Q: What does HSE06 at r²SCAN's lattice give for the Sc_Al–Be_Al pair in wurtzite AlN (charge state 0, C1 symmetry)?
A: The average Be–N bond length over 3 bonds to the defect Be is 1.704 Å.

Task: estimate the HSE06 at r²SCAN's lattice result for the P_N–Be_Ga pair in wurtzite GaN (Cs-symmetric defect, net charge 0).
Answer: average Be–N bond length over 3 bonds to the defect Be 1.733 Å